Relaxed structures from a DFT study of Cr on Ge's site in GeSi3 (P-4m2)

They can include metastable forms and reference structures, such as a clean host or a free molecule. Learned potentials proposed many of the starting structures, and made any amorphous part.

A periodic cell (CrGe11Si36, charge -1, atomic moments summing to 2.5 μB), relaxed in r2SCAN:
48
Lattice="-3.8855 -7.7711 -5.4926 3.8855 -7.7711 5.4926 -7.7711 3.8855 5.4926" pbc="T T T"
Si -1.957 -9.739 -2.712
Si -5.86 -5.813 -2.701
Si -1.949 -5.798 -2.709
Si -1.912 -11.694 -1.402
Si -5.847 -7.776 -1.395
Si -1.924 -7.768 -1.408
Si -5.881 -3.877 -1.368
Si -1.944 -3.87 -1.371
Ge -3.875 -7.76 -0.025
Ge 0.002 -7.785 0.009
Cr -11.505 -3.871 0.032
Ge -7.876 -3.885 -0.016
Ge -3.907 -3.885 0.021
Ge -0.002 -3.828 0.027
Si -3.856 -9.711 1.349
Si 0.022 -9.757 1.393
Si -7.818 -5.834 1.389
Si -3.895 -5.841 1.402
Si 0.013 -5.825 1.396
Si -7.817 -1.945 1.386
Si -3.892 -1.941 1.408
Si -0.033 -13.644 1.508
Si -0.036 -1.9 1.477
Si -5.801 -9.711 2.652
Si -1.934 -9.739 2.731
Si -5.859 -5.848 2.731
Si -1.937 -5.841 2.741
Si -5.861 -1.945 2.728
Si -1.969 -1.971 2.789
Si -5.863 -11.678 3.905
Si -5.832 -7.812 4.051
Si -1.897 -7.797 4.064
Si 2.086 -7.803 4.082
Si -5.841 -3.899 4.068
Si -1.953 -3.917 4.106
Si -5.86 0.009 4.06
Ge -3.871 -7.802 5.442
Ge 0.089 -7.807 5.443
Ge -7.751 -7.858 5.509
Ge -3.904 -3.916 5.488
Ge 0.02 -3.912 5.481
Ge -3.919 -0.002 5.474
Si -3.894 -5.88 6.854
Si 0.031 -5.875 6.851
Si -3.895 -1.947 6.856
Si -1.919 -5.873 8.143
Si -5.811 -5.855 8.226
Si -5.813 -1.968 8.232

A periodic cell (CrGe11Si36, charge +2), relaxed in r2SCAN:
48
Lattice="-3.8855 -7.7711 -5.4926 3.8855 -7.7711 5.4926 -7.7711 3.8855 5.4926" pbc="T T T"
Si -5.835 -5.844 -2.755
Si -1.947 -11.65 -1.401
Si -5.818 -7.781 -1.407
Si -1.936 -7.779 -1.384
Si -5.857 -3.895 -1.418
Si -1.959 -3.887 -1.387
Cr -0.085 -15.48 0.038
Ge -3.878 -11.646 -0.009
Ge -3.89 -7.771 -0.008
Ge -7.806 -3.898 0.003
Ge -3.911 -3.891 -0.007
Si 0.025 -13.549 1.432
Si -3.892 -9.72 1.418
Si 0 -9.71 1.411
Si -7.77 -5.848 1.402
Si -3.884 -5.831 1.412
Si 0.004 -5.82 1.418
Si -3.881 -1.956 1.411
Si -7.762 -1.945 1.392
Si 0.018 -1.908 1.369
Si -5.838 -9.721 2.745
Si -1.943 -9.72 2.736
Si -9.7 -5.822 2.738
Si -5.826 -5.84 2.731
Si -1.94 -5.825 2.74
Si -5.828 -1.958 2.728
Si -1.941 -1.948 2.732
Si -9.681 -1.954 2.751
Si -5.949 -11.677 4.147
Si -5.792 -7.783 4.079
Si -1.916 -7.777 4.069
Si 1.947 -7.782 4.064
Si -5.821 -3.896 4.093
Si -1.933 -3.885 4.086
Si -5.818 -0.012 4.077
Ge -7.749 -7.762 5.445
Ge -3.854 -7.774 5.474
Ge 0.001 -7.768 5.523
Ge -7.755 -3.874 5.486
Ge -3.878 -3.884 5.473
Ge -7.76 0.007 5.456
Ge -3.879 -0.008 5.464
Si -3.878 -5.835 6.876
Si -0.01 -5.805 6.909
Si -3.875 -1.944 6.882
Si -5.81 -5.862 8.212
Si -1.958 -5.838 8.233
Si -5.805 -1.913 8.223

A periodic cell (CrGe23Si72, charge -1, atomic moments summing to 2.5 μB), relaxed in r2SCAN:
96
Lattice="7.7711 0 -10.9852 3.8855 11.6566 -5.4926 7.7711 3.8855 10.9852" pbc="T T T"
Si 9.723 9.707 -13.717
Si 9.711 7.759 -12.384
Si 9.709 11.655 -12.377
Si 13.597 11.651 -12.386
Cr 7.807 0.098 -10.969
Ge 7.778 7.746 -10.991
Ge 11.657 7.769 -10.981
Ge 7.775 11.655 -10.972
Ge 11.656 11.657 -10.977
Ge 7.774 3.84 -10.945
Si 7.774 5.813 -9.577
Si 11.655 5.824 -9.58
Si 7.784 9.687 -9.604
Si 11.657 9.713 -9.575
Si 15.54 13.581 -9.594
Si 7.76 1.948 -9.441
Si 5.81 1.974 -8.176
Si 9.726 1.97 -8.185
Si 5.831 5.83 -8.232
Si 9.715 5.826 -8.229
Si 9.71 9.72 -8.237
Si 13.604 9.715 -8.237
Si 13.608 13.6 -8.232
Si 5.786 11.614 -6.982
Si 5.811 3.911 -6.862
Si 9.739 3.903 -6.857
Si 5.821 7.775 -6.897
Si 9.704 7.776 -6.898
Si 13.598 7.77 -6.899
Si 9.694 11.657 -6.879
Si 13.604 11.656 -6.889
Ge 3.879 3.918 -5.474
Ge 7.774 3.888 -5.481
Ge 11.676 3.898 -5.462
Ge 3.886 7.82 -5.472
Ge 7.763 7.77 -5.488
Ge 11.65 7.773 -5.501
Ge 7.71 11.648 -5.513
Ge 11.653 11.652 -5.49
Ge 15.554 11.654 -5.489
Si 7.774 1.942 -4.078
Si 3.892 1.962 -4.098
Si 7.771 5.828 -4.077
Si 11.667 5.847 -4.078
Si 3.879 5.857 -4.079
Si 7.754 9.716 -4.087
Si 11.661 9.706 -4.087
Si 15.55 9.705 -4.09
Si 3.878 9.785 -4.077
Si 11.657 13.597 -4.088
Si 15.56 13.605 -4.092
Si 1.956 1.933 -2.765
Si 13.61 5.818 -2.75
Si 9.708 9.708 -2.755
Si 13.611 13.597 -2.755
Si 5.826 1.939 -2.74
Si 1.944 5.817 -2.733
Si 5.825 5.834 -2.734
Si 9.72 5.827 -2.739
Si 5.812 9.707 -2.738
Si 13.609 9.699 -2.743
Si 13.672 3.852 -1.452
Si 1.932 3.862 -1.394
Si 5.83 3.884 -1.398
Si 9.742 3.885 -1.39
Si 5.838 7.773 -1.387
Si 9.723 7.771 -1.398
Si 13.621 7.753 -1.395
Si 9.709 11.649 -1.413
Si 13.607 11.649 -1.413
Ge 3.882 3.879 0.003
Ge 7.783 3.883 0
Ge 11.724 3.883 -0.02
Ge 7.783 7.763 0.013
Ge 11.671 7.765 0.002
Ge 7.764 11.645 -0.008
Ge 11.658 11.643 -0.018
Si 3.862 1.93 1.4
Si 7.781 5.819 1.413
Si 11.68 5.819 1.404
Si 7.78 9.71 1.408
Si 11.663 9.71 1.403
Si 11.662 13.578 1.384
Si 5.816 1.937 2.736
Si 5.83 5.823 2.747
Si 9.733 5.819 2.744
Si 9.71 13.585 2.714
Si 13.621 13.572 2.701
Si 9.723 9.715 2.752
Si 5.829 3.879 4.09
Si 9.723 3.878 4.092
Si 9.722 7.767 4.086
Si 9.727 11.662 4.088
Ge 7.776 3.878 5.49
Ge 7.775 7.766 5.484
Si 7.777 5.827 6.888

A periodic cell (CrGe11Si36, net moment 2 μB), relaxed in HSE06:
48
Lattice="-3.8855 -7.7711 -5.4926 3.8855 -7.7711 5.4926 -7.7711 3.8855 5.4926" pbc="T T T"
Cr -3.871 -7.762 -5.445
Si -1.937 -9.723 -2.734
Si -5.846 -5.82 -2.73
Si -1.946 -11.67 -1.401
Si -5.824 -7.77 -1.402
Si -1.937 -7.767 -1.412
Si -5.845 -3.879 -1.391
Si -1.947 -3.872 -1.396
Ge -3.875 -7.764 -0.005
Ge -7.799 -3.881 0.005
Ge -3.89 -3.882 0.003
Si -3.875 -9.708 1.386
Si 0.002 -9.724 1.391
Si -7.777 -5.829 1.395
Si -3.881 -5.827 1.396
Si 0.004 -5.824 1.388
Si -0.004 -1.988 1.444
Si -7.775 -1.937 1.396
Si -3.884 -1.941 1.395
Si -0.004 -13.546 1.454
Si -5.823 -9.703 2.72
Si -1.938 -9.719 2.743
Si -5.829 -5.831 2.737
Si -1.935 -5.828 2.742
Si -5.829 -1.942 2.737
Si -1.957 -1.952 2.763
Si -9.703 -1.927 2.756
Si -5.833 -11.655 4.043
Si -5.816 -7.776 4.074
Si -1.931 -7.775 4.08
Si 1.961 -7.776 4.063
Si -5.833 -3.888 4.077
Si -1.957 -3.897 4.098
Si -5.819 0.001 4.073
Ge -7.766 -7.784 5.466
Ge -3.876 -7.776 5.481
Ge 0.021 -7.777 5.482
Ge -7.771 -3.888 5.489
Ge -3.899 -3.895 5.496
Ge -0.004 -3.886 5.492
Ge -7.765 0.013 5.467
Ge -3.885 0 5.49
Si -3.891 -5.841 6.882
Si 0.002 -5.833 6.88
Si -3.889 -1.945 6.88
Si -5.83 -5.843 8.224
Si -1.943 -5.838 8.217
Si -5.829 -1.935 8.225

A periodic cell (CrGe11Si36, charge -1, net moment 3 μB), relaxed in HSE06:
48
Lattice="-3.8855 -7.7711 -5.4926 3.8855 -7.7711 5.4926 -7.7711 3.8855 5.4926" pbc="T T T"
Si -1.936 -9.738 -2.694
Si -5.856 -5.795 -2.691
Si -1.928 -5.777 -2.689
Si -1.92 -11.698 -1.396
Si -5.835 -7.763 -1.391
Si -1.918 -7.758 -1.407
Si -5.884 -3.86 -1.355
Si -1.935 -3.84 -1.366
Ge 0.009 -11.756 0.017
Ge 0.002 -7.772 0.013
Ge -3.866 -7.748 -0.017
Cr -11.606 -3.864 0.034
Ge -7.878 -3.871 -0.013
Ge -3.9 -3.871 0.015
Ge 0.005 -3.789 0.026
Si 0.003 -9.762 1.367
Si -3.857 -9.697 1.361
Si -7.805 -5.819 1.393
Si -3.888 -5.824 1.405
Si -0.002 -5.791 1.369
Si -7.803 -1.935 1.394
Si -3.88 -1.929 1.404
Si -0.007 -13.623 1.543
Si -0.011 -1.899 1.519
Si -5.804 -9.703 2.672
Si -1.931 -9.723 2.74
Si -5.85 -5.838 2.738
Si -1.933 -5.831 2.744
Si -5.845 -1.931 2.732
Si -1.965 -1.966 2.802
Si -5.883 -11.662 3.948
Si 2.043 -7.789 4.003
Si -5.836 -7.799 4.067
Si -1.899 -7.782 4.081
Si -5.841 -3.886 4.073
Si -1.963 -3.912 4.119
Si -5.846 0.021 4.068
Ge 0.099 -7.795 5.438
Ge -3.874 -7.788 5.453
Ge -3.912 -3.905 5.501
Ge 0.012 -3.897 5.49
Ge -3.904 0.011 5.482
Si -3.891 -5.866 6.866
Si 0.035 -5.865 6.853
Si -3.894 -1.936 6.865
Si -5.838 -5.85 8.196
Si -1.915 -5.849 8.162
Si -5.84 -1.946 8.202

A periodic cell (CrGe11Si36, charge +2), relaxed in HSE06:
48
Lattice="-3.8855 -7.7711 -5.4926 3.8855 -7.7711 5.4926 -7.7711 3.8855 5.4926" pbc="T T T"
Si -5.828 -5.828 -2.758
Si -1.943 -11.649 -1.389
Si -5.822 -7.773 -1.403
Si -1.934 -7.769 -1.406
Si -5.846 -3.893 -1.394
Si -1.947 -3.886 -1.393
Cr -0.023 -15.525 0.019
Ge -3.873 -7.778 -0.031
Ge -7.795 -3.884 -0.024
Ge -3.892 -3.885 -0.025
Si -0.001 -13.597 1.405
Si -3.884 -9.71 1.43
Si 0.01 -9.717 1.407
Si -7.774 -5.833 1.412
Si -3.88 -5.83 1.426
Si 0.01 -5.823 1.402
Si -7.776 -1.946 1.405
Si -3.881 -1.947 1.418
Si 0.013 -1.935 1.382
Si -5.831 -9.723 2.743
Si -1.931 -9.716 2.733
Si -9.714 -5.835 2.727
Si -5.828 -5.838 2.728
Si -1.928 -5.83 2.73
Si -9.712 -1.936 2.725
Si -5.829 -1.943 2.722
Si -1.932 -1.948 2.722
Si -5.878 -11.668 4.108
Si -5.826 -7.777 4.098
Si -1.929 -7.779 4.097
Si 1.975 -7.765 4.094
Si -5.834 -3.887 4.097
Si -1.946 -3.882 4.099
Si -5.835 -0.01 4.094
Ge -7.77 -7.777 5.474
Ge -3.875 -7.763 5.462
Ge 0.021 -7.759 5.482
Ge -7.771 -3.884 5.483
Ge -3.888 -3.889 5.466
Ge 0 -3.884 5.476
Ge -7.775 0.002 5.47
Ge -3.882 -0.01 5.455
Si -3.891 -5.837 6.909
Si -0.006 -5.829 6.922
Si -3.886 -1.938 6.911
Si -5.826 -5.826 8.231
Si -1.95 -5.829 8.233
Si -5.826 -1.932 8.226

A periodic cell (CrGe11Si36, charge -2, net moment 4 μB), relaxed in HSE06:
48
Lattice="-3.8855 -7.7711 -5.4926 3.8855 -7.7711 5.4926 -7.7711 3.8855 5.4926" pbc="T T T"
Si -1.936 -9.742 -2.706
Si -5.832 -5.795 -2.711
Si -1.942 -5.778 -2.702
Si -1.932 -11.701 -1.407
Si -5.83 -7.763 -1.401
Si -1.915 -7.76 -1.417
Si -5.824 -3.863 -1.364
Si -1.901 -3.835 -1.388
Ge -0.021 -11.776 0.028
Ge -7.771 -7.773 0.007
Ge -3.863 -7.753 -0.02
Ge -0.004 -7.772 0.012
Ge -7.778 -3.869 -0.01
Ge -3.855 -3.87 0.003
Ge 0.02 -3.775 0.028
Si -0.005 -9.77 1.353
Si -3.872 -9.7 1.368
Si -7.786 -5.817 1.398
Si -3.886 -5.822 1.397
Si -0.014 -5.78 1.351
Si -7.794 -1.939 1.407
Si -3.868 -1.928 1.398
Si 0.001 -13.694 1.498
Si 0.026 -1.842 1.472
Si -5.797 -9.734 2.717
Si -1.936 -9.72 2.737
Si 1.908 -9.712 2.707
Si -5.841 -5.844 2.749
Si -1.941 -5.827 2.742
Si 1.896 -5.842 2.709
Si -5.829 -1.931 2.739
Si -1.928 -1.956 2.771
Si -5.795 -11.67 4.04
Si 1.912 -7.78 4.013
Si -5.863 -7.805 4.084
Si -1.966 -7.778 4.085
Si -5.836 -3.886 4.081
Si -1.966 -3.897 4.107
Si -5.826 0.022 4.078
Ge 0.009 -7.795 5.429
Ge -3.915 -7.777 5.481
Ge -3.904 -3.902 5.511
Ge 0.005 -3.9 5.488
Si -3.888 -5.851 6.901
Si 0.028 -5.87 6.855
Si -3.893 -1.946 6.9
Si -1.895 -5.821 8.2
Cr -3.898 -3.869 10.929

A periodic cell (CrGe11Si36, charge -4), relaxed in HSE06 with forces of up to 0.15 eV/Å left:
48
Lattice="-3.8855 -7.7711 -5.4926 3.8855 -7.7711 5.4926 -7.7711 3.8855 5.4926" pbc="T T T"
Si -1.957 -9.735 -2.732
Si -5.74 -5.803 -2.735
Si -1.956 -5.785 -2.728
Si -1.92 -11.708 -1.427
Si -5.813 -7.757 -1.404
Si -1.917 -7.764 -1.444
Si -5.832 -3.882 -1.369
Si -1.907 -3.833 -1.412
Ge -0.009 -11.835 0.022
Ge -3.852 -11.678 0.021
Ge -7.75 -7.757 0.01
Ge -3.852 -7.771 0.005
Ge -0.019 -7.771 0.007
Ge -7.83 -3.865 -0.028
Ge -3.857 -3.863 0.014
Ge 0.003 -3.714 0.036
Si -0.017 -9.802 1.287
Si -0.032 -5.75 1.292
Si 0.059 -13.885 1.362
Si -3.886 -9.717 1.418
Si -7.778 -5.797 1.406
Si -3.872 -5.823 1.411
Si -7.771 -1.959 1.42
Si -3.823 -1.935 1.439
Si 0.06 -1.65 1.354
Si -1.903 -9.728 2.745
Si -5.821 -9.806 2.805
Si -5.833 -5.85 2.763
Si -1.909 -5.833 2.757
Si -1.846 -1.954 2.771
Si -5.806 -1.911 2.759
Si 1.878 -7.779 3.812
Si -5.836 -7.817 4.082
Si -1.886 -7.787 4.106
Si -5.829 -3.882 4.09
Si -1.937 -3.893 4.114
Si -5.826 0.042 4.09
Si -6.105 -11.666 4.321
Cr 3.541 -7.766 5.373
Ge -3.865 -7.785 5.489
Ge 0.107 -7.778 5.495
Ge -3.883 -3.899 5.522
Si -3.86 -5.855 6.912
Si 0.036 -5.847 6.932
Si -3.869 -1.929 6.903
Si -5.877 -5.878 8.142
Si -5.887 -1.908 8.142
Si -1.916 -5.746 8.294

A periodic cell (CrGe11Si36, charge -4, net moment 2 μB), relaxed in HSE06 with forces of up to 0.15 eV/Å left:
48
Lattice="-3.8855 -7.7711 -5.4926 3.8855 -7.7711 5.4926 -7.7711 3.8855 5.4926" pbc="T T T"
Si -1.926 -9.741 -2.692
Si -5.816 -5.799 -2.716
Si -1.928 -5.785 -2.688
Si -1.927 -11.709 -1.418
Si -5.827 -7.76 -1.416
Si -1.916 -7.764 -1.407
Si -5.822 -3.86 -1.382
Si -1.907 -3.823 -1.407
Ge -0.015 -11.791 0.033
Ge -7.759 -7.774 0.015
Ge -3.868 -7.755 -0.004
Ge 0.005 -7.776 0.026
Ge -7.756 -3.871 0.012
Ge -3.854 -3.867 0.011
Ge 0.018 -3.765 0.03
Si -0.028 -5.773 1.343
Si -0.027 -9.78 1.351
Si -3.879 -9.706 1.372
Si -7.785 -5.827 1.411
Si -3.888 -5.82 1.408
Si -7.786 -1.936 1.416
Si -3.866 -1.925 1.407
Si 0.019 -13.723 1.503
Si 0.042 -1.819 1.474
Si -5.799 -9.751 2.733
Si -1.939 -9.72 2.744
Si 1.902 -9.714 2.687
Si -1.939 -5.827 2.748
Si 1.891 -5.837 2.691
Si -5.816 -1.929 2.745
Si -5.835 -5.843 2.751
Si -1.912 -1.948 2.77
Si 1.871 -7.776 3.957
Si -5.799 -11.674 4.074
Si -5.864 -7.806 4.064
Si -1.976 -7.778 4.082
Si -5.835 -3.882 4.062
Si -1.962 -3.897 4.082
Si -5.82 0.026 4.074
Ge 0.006 -7.792 5.439
Cr 3.806 -7.759 5.417
Ge -3.92 -7.777 5.489
Ge -3.895 -3.898 5.5
Ge 0.008 -3.9 5.487
Si 0.027 -5.862 6.858
Si -3.889 -5.838 6.898
Si -3.896 -1.952 6.903
Si -1.893 -5.809 8.213

A periodic cell (CrGe11Si36, charge +1, net moment 5 μB), relaxed in HSE06:
48
Lattice="-3.8855 -7.7711 -5.4926 3.8855 -7.7711 5.4926 -7.7711 3.8855 5.4926" pbc="T T T"
Si -1.967 -9.723 -2.719
Si -5.9 -5.83 -2.694
Si -1.954 -5.818 -2.713
Si -1.951 -11.694 -1.397
Si -5.86 -7.786 -1.379
Si -1.936 -7.773 -1.393
Si -5.868 -3.877 -1.37
Si -1.967 -3.866 -1.372
Ge -3.889 -7.76 -0.026
Ge -7.827 -3.895 0.049
Ge -3.911 -3.895 0.027
Ge -0.013 -3.83 -0.004
Si -3.867 -9.711 1.352
Si 0.004 -9.747 1.419
Si -7.814 -5.863 1.413
Si -3.907 -5.85 1.407
Si 0 -5.827 1.415
Si -7.814 -1.923 1.4
Si -3.911 -1.943 1.404
Si -0.049 -1.927 1.486
Si -0.065 -13.584 1.551
Si -5.835 -9.67 2.648
Si -1.955 -9.736 2.737
Si -5.859 -5.851 2.743
Si -1.952 -5.834 2.737
Si -5.865 -1.954 2.735
Si 1.939 -5.856 2.751
Si -1.991 -1.956 2.774
Si -5.556 -11.697 3.759
Si -5.829 -7.801 4.081
Si -1.898 -7.789 4.068
Si 2.086 -7.801 4.108
Si -5.844 -3.903 4.072
Si -1.96 -3.912 4.099
Si -5.852 -0.015 4.082
Cr -7.447 -11.594 5.445
Ge -3.863 -7.796 5.447
Ge 0.086 -7.818 5.437
Ge -7.777 -7.846 5.482
Ge -7.768 -3.897 5.491
Ge -3.907 -3.911 5.477
Ge -0.011 -3.904 5.481
Ge -3.921 -0.015 5.492
Si -3.918 -5.866 6.848
Si 0.024 -5.878 6.83
Si -3.926 -1.967 6.864
Si -1.94 -5.931 8.118
Si -5.819 -5.846 8.231

A periodic cell (CrGe11Si36, charge +2, net moment 2 μB), relaxed in HSE06:
48
Lattice="-3.8855 -7.7711 -5.4926 3.8855 -7.7711 5.4926 -7.7711 3.8855 5.4926" pbc="T T T"
Cr -3.878 -7.749 -5.426
Si -5.855 -5.822 -2.737
Si -1.953 -11.668 -1.395
Si -5.825 -7.77 -1.392
Si -1.931 -7.769 -1.406
Si -5.84 -3.88 -1.381
Si -1.944 -3.876 -1.392
Ge -3.869 -7.768 -0.03
Ge -7.791 -3.88 -0.009
Ge -3.883 -3.886 -0.018
Si -3.875 -9.701 1.405
Si 0.001 -9.719 1.407
Si -7.775 -5.833 1.404
Si -3.88 -5.829 1.41
Si 0.002 -5.827 1.404
Si -7.772 -1.933 1.403
Si -3.885 -1.946 1.403
Si -0.007 -13.484 1.489
Si -0.009 -2.032 1.466
Si -5.821 -9.712 2.718
Si -1.938 -9.718 2.736
Si -9.704 -5.837 2.743
Si -5.826 -5.832 2.723
Si -1.937 -5.828 2.733
Si -9.696 -1.933 2.742
Si -5.826 -1.943 2.721
Si -1.963 -1.951 2.753
Si -5.815 -11.655 4.052
Si -5.82 -7.773 4.078
Si -1.939 -7.775 4.092
Si 1.944 -7.782 4.067
Si -5.832 -3.885 4.084
Si -1.958 -3.895 4.11
Si -5.819 -0.003 4.076
Ge -7.768 -7.769 5.446
Ge -7.762 0 5.447
Ge -3.883 -7.768 5.463
Ge 0.016 -7.775 5.467
Ge -7.764 -3.887 5.479
Ge -3.901 -3.898 5.479
Ge -0.006 -3.884 5.478
Ge -3.887 -0.009 5.472
Si -3.889 -5.843 6.901
Si -0.003 -5.836 6.892
Si -3.89 -1.945 6.901
Si -5.827 -5.842 8.216
Si -1.941 -5.831 8.216
Si -5.831 -1.944 8.221

A periodic cell (CrGe11Si36, charge -4, net moment 4 μB), relaxed in HSE06:
48
Lattice="-3.8855 -7.7711 -5.4926 3.8855 -7.7711 5.4926 -7.7711 3.8855 5.4926" pbc="T T T"
Si -1.937 -9.74 -2.695
Si -5.831 -5.796 -2.701
Si -1.932 -5.77 -2.684
Si -1.92 -11.708 -1.425
Si -5.849 -7.763 -1.407
Si -1.934 -7.757 -1.419
Si -5.804 -3.859 -1.375
Si -1.885 -3.827 -1.393
Ge -0.016 -11.8 0.032
Ge -3.861 -11.673 0.003
Ge -7.776 -7.767 0.023
Ge -3.881 -7.752 -0.01
Ge -0.013 -7.769 0.018
Ge -7.751 -3.862 0.006
Ge -3.838 -3.869 0.018
Ge 0.031 -3.749 0.043
Si -0.015 -9.785 1.339
Si -0.023 -5.765 1.347
Si -3.876 -9.691 1.362
Si -7.791 -5.822 1.406
Si -3.892 -5.832 1.406
Si -7.792 -1.924 1.418
Si -3.871 -1.919 1.405
Si 0.007 -13.73 1.518
Si 0.026 -1.785 1.471
Si -5.792 -9.742 2.722
Si -1.938 -9.733 2.736
Si 1.904 -9.731 2.692
Si -1.939 -5.827 2.748
Si 1.89 -5.845 2.708
Si -5.845 -5.852 2.76
Si -1.923 -1.953 2.78
Si -5.827 -1.921 2.754
Si -5.778 -11.674 4.042
Si 1.881 -7.794 3.985
Si -5.863 -7.815 4.07
Si -1.99 -7.787 4.064
Si -5.841 -3.883 4.069
Si -1.945 -3.904 4.087
Si -5.821 0.033 4.073
Ge -0.013 -7.8 5.424
Ge -3.922 -7.787 5.484
Ge -3.889 -3.902 5.505
Si 0.028 -5.882 6.848
Si -3.886 -5.857 6.893
Si -3.896 -1.945 6.899
Si -1.889 -5.819 8.204
Cr -3.913 -3.846 10.898

A periodic cell (CrGe11Si36, charge +1, net moment 3 μB), relaxed in HSE06:
48
Lattice="-3.8855 -7.7711 -5.4926 3.8855 -7.7711 5.4926 -7.7711 3.8855 5.4926" pbc="T T T"
Cr -3.871 -7.775 -5.404
Si -5.855 -5.836 -2.74
Si -1.956 -11.688 -1.404
Si -5.823 -7.783 -1.398
Si -1.94 -7.78 -1.414
Si -5.843 -3.887 -1.388
Si -1.95 -3.883 -1.403
Ge -3.873 -7.778 -0.015
Ge -7.795 -3.895 -0.001
Ge -3.887 -3.896 -0.012
Si -3.878 -9.719 1.386
Si 0.002 -9.731 1.401
Si -7.772 -5.845 1.391
Si -3.88 -5.84 1.388
Si 0.004 -5.844 1.398
Si -3.883 -1.954 1.386
Si -7.768 -1.942 1.39
Si -0.008 -13.486 1.48
Si -0.009 -2.073 1.472
Si -5.825 -9.722 2.715
Si -1.942 -9.734 2.734
Si -9.702 -5.848 2.745
Si -5.824 -5.841 2.723
Si -1.939 -5.837 2.732
Si -5.824 -1.956 2.721
Si -9.695 -1.945 2.739
Si -1.964 -1.963 2.755
Si -5.828 -11.665 4.052
Si -5.81 -7.786 4.061
Si -1.936 -7.787 4.077
Si 1.96 -7.791 4.07
Si -5.827 -3.9 4.067
Si -1.956 -3.915 4.101
Si -5.809 -0.015 4.064
Ge -7.764 -7.779 5.432
Ge -7.761 -0.016 5.431
Ge -3.879 -7.784 5.469
Ge 0.018 -7.787 5.467
Ge -7.764 -3.901 5.468
Ge -3.9 -3.908 5.485
Ge -0.007 -3.896 5.484
Ge -3.884 -0.017 5.485
Si -3.887 -5.854 6.881
Si -0.006 -5.847 6.878
Si -3.888 -1.964 6.88
Si -5.823 -5.852 8.213
Si -1.945 -5.843 8.215
Si -5.826 -1.954 8.217

A periodic cell (CrGe11Si36, net moment 2 μB), relaxed in DD-RSH-CAM:
48
Lattice="-3.8855 -7.7711 -5.4926 3.8855 -7.7711 5.4926 -7.7711 3.8855 5.4926" pbc="T T T"
Cr -3.867 -7.762 -5.434
Si -1.936 -9.727 -2.732
Si -5.85 -5.816 -2.725
Si -1.946 -11.674 -1.406
Si -5.825 -7.77 -1.407
Si -1.937 -7.767 -1.419
Si -5.844 -3.875 -1.392
Si -1.946 -3.868 -1.4
Ge -3.874 -7.762 -0.008
Ge -7.798 -3.881 0.007
Ge -3.888 -3.881 0.005
Si -3.873 -9.706 1.388
Si -0.001 -9.72 1.395
Si -7.778 -5.829 1.401
Si -3.882 -5.827 1.401
Si 0.001 -5.828 1.394
Si -7.776 -1.936 1.402
Si -3.884 -1.939 1.4
Si -0.005 -13.519 1.474
Si -0.007 -2.016 1.462
Si -5.82 -9.701 2.716
Si -1.939 -9.718 2.743
Si -5.829 -5.83 2.737
Si -1.937 -5.828 2.742
Si -5.828 -1.944 2.735
Si -1.961 -1.956 2.768
Si -9.701 -1.923 2.76
Si -5.819 -11.654 4.027
Si 1.954 -7.777 4.049
Si -5.817 -7.775 4.067
Si -1.934 -7.775 4.075
Si -5.831 -3.888 4.071
Si -1.958 -3.901 4.097
Si -5.817 0 4.065
Ge -7.766 -7.775 5.464
Ge -3.878 -7.777 5.48
Ge 0.02 -7.778 5.477
Ge -7.771 -3.887 5.485
Ge -3.9 -3.896 5.499
Ge -0.004 -3.886 5.492
Ge -7.763 0.003 5.464
Ge -3.885 0.001 5.49
Si -3.892 -5.843 6.887
Si 0.004 -5.836 6.882
Si -3.889 -1.944 6.885
Si -5.832 -5.844 8.22
Si -1.941 -5.84 8.212
Si -5.831 -1.935 8.221

A periodic cell (CrGe11Si36, charge -1, net moment 3 μB), relaxed in DD-RSH-CAM:
48
Lattice="-3.8855 -7.7711 -5.4926 3.8855 -7.7711 5.4926 -7.7711 3.8855 5.4926" pbc="T T T"
Si -1.933 -9.741 -2.689
Si -5.862 -5.79 -2.683
Si -1.924 -5.771 -2.683
Si -1.921 -11.702 -1.4
Si -5.836 -7.763 -1.395
Si -1.915 -7.756 -1.414
Si -5.884 -3.855 -1.354
Si -1.935 -3.834 -1.368
Ge 0.009 -11.754 0.015
Ge 0.003 -7.772 0.012
Ge -3.863 -7.745 -0.02
Cr -11.599 -3.863 0.04
Ge -7.88 -3.87 -0.013
Ge -3.9 -3.871 0.018
Ge 0.008 -3.791 0.024
Si 0 -9.762 1.369
Si -3.854 -9.693 1.36
Si -7.805 -5.817 1.398
Si -3.889 -5.824 1.41
Si -0.005 -5.791 1.373
Si -7.804 -1.934 1.398
Si -3.88 -1.927 1.409
Si -0.014 -1.919 1.54
Si -0.008 -13.602 1.566
Si -5.799 -9.7 2.665
Si -1.931 -9.723 2.739
Si -5.851 -5.837 2.737
Si -1.935 -5.831 2.745
Si -5.846 -1.932 2.731
Si -1.972 -1.97 2.81
Si -5.872 -11.661 3.929
Si 2.038 -7.792 3.989
Si -5.837 -7.799 4.059
Si -1.9 -7.783 4.076
Si -5.84 -3.886 4.067
Si -1.965 -3.917 4.12
Si -5.844 0.021 4.06
Ge 0.101 -7.798 5.431
Ge -3.875 -7.79 5.45
Ge -3.914 -3.906 5.505
Ge 0.013 -3.898 5.491
Ge -3.905 0.011 5.483
Si -3.892 -5.87 6.87
Si 0.038 -5.87 6.853
Si -3.894 -1.935 6.87
Si -5.841 -5.852 8.191
Si -1.91 -5.852 8.156
Si -5.843 -1.946 8.198
